Sr4Au2N(100) slab (space group I4/mmm), 10.1 Å thick film by PBEsol -> work function φ 2.48 eV
FeCuO (space group P4/nmm), ultrathin sheet, 2-layer slab by rVV10+SOC (remark: not the ground state) -> work function φ 4.82 eV
Ca3Pt2In3(10-10) slab (space group P-62m), 6.4 Å thick film by vdW-DF-cx -> work function φ 3.08 eV
MoNi4 (space group I4/m), (101) surface, 6.0 Å film by PBEsol -> work function φ 4.88 eV
HfW2RuO8(010) slab (space group Cmm2), 10.3 Å thick film by r2SCAN -> work function φ 4.14 eV
IrPtGe2(001) slab (space group P21/m), 18.6 Å thick film by r2SCAN -> work function φ 4.61 eV
TaVMo(100) slab (space group P4/nmm), 4.7 Å thick film by r2SCAN -> work function φ 3.69 eV
ZrGa2Al3, (001)-oriented film, around 12 Å in thickness, indices relative to the ordered structure's axes, outermost Al exchanged for Zn by PBEsol -> work function φ 4.42 eV